{"compound": "trigonal In4Ga2As3Sb3", "space_group": "P3m1, #156", "system": "-0.5% uniaxial strain parallel to [1-100]", "method": "HISS", "energy relative to the unstrained cell [meV/atom]": -0.066, "uniaxial stress, positive in tension [GPa]": -0.226}
{"compound": "orthorhombic HgZn3SeTe3", "space_group": "Pmm2, #25", "system": "applied [100]–[010] shear of +3.38%", "method": "DFT (PBEsol)", "energy relative to the unstrained cell [meV/atom]": 1.358, "shear stress [GPa]": 0.462}
{"compound": "monoclinic AlBN2", "space_group": "Cm, #8", "system": "+0.5% (010) biaxial strain", "method": "DFT-LDA", "energy relative to the unstrained cell [meV/atom]": 0.630, "mean in-plane stress, positive in tension [GPa]": 2.364}
{"compound": "FePd2Cu", "space_group": "P4/mmm", "system": "+1.5% uniaxial strain along [001]", "method": "EAM (force field)", "energy relative to the unstrained cell [meV/atom]": 0.531, "uniaxial stress, positive in tension [GPa]": 0.901}
{"compound": "2H-ZnS", "system": "applied [0001]–[11-20] shear of +6.75%", "method": "DFT (PBEsol)", "energy relative to the unstrained cell [meV/atom]": 7.759, "shear stress [GPa]": 1.907}
{"compound": "hexagonal NbS", "space_group": "P-6m2, #187", "system": "+1% (10-10) biaxial strain", "method": "SevenNet-0 (machine-learned potential)", "energy relative to the unstrained cell [meV/atom]": 3.296, "mean in-plane stress, positive in tension [GPa]": 3.298}
{"compound": "palmierite-type Ba3Nb2O8", "system": "-0.8% (0001) biaxial strain", "method": "DFT (PBEsol)", "energy relative to the unstrained cell [meV/atom]": 0.656, "mean in-plane stress, positive in tension [GPa]": -0.782}
{"compound": "rhombohedral Pb3SnSe4", "space_group": "R-3m, #166", "system": "-2% (0001) biaxial strain", "method": "GFN1-xTB (tight binding)", "energy relative to the unstrained cell [meV/atom]": 5.405, "mean in-plane stress, positive in tension [GPa]": -1.697}
{"compound": "RuAl2", "space_group": "I4/mmm", "system": "+1.5% uniaxial strain along [001]", "method": "AM05+SOC", "energy relative to the unstrained cell [meV/atom]": 2.035, "uniaxial stress, positive in tension [GPa]": 3.164}
{"compound": "SnPbGe3Si3", "space_group": "Pm", "system": "-1.6% biaxial strain in the (001) plane", "method": "r2SCAN meta-GGA", "energy relative to the unstrained cell [meV/atom]": 6.252, "mean in-plane stress, positive in tension [GPa]": -2.581}
{"compound": "tetragonal HfTiSi2S8", "space_group": "I-4m2, #119", "system": "-0.75% uniaxial strain parallel to [100]", "method": "PET-MAD-S 1.6 (machine-learned potential)", "energy relative to the unstrained cell [meV/atom]": 0.369, "uniaxial stress, positive in tension [GPa]": -0.798}
{"compound": "Rb2ZnGeSe4", "space_group": "I-42m", "system": "-3% biaxial strain in the (100) plane, other dimensions held", "method": "PET-MAD-S 1.6 (machine-learned potential)", "energy relative to the unstrained cell [meV/atom]": 12.42, "mean in-plane stress, positive in tension [GPa]": -2.488}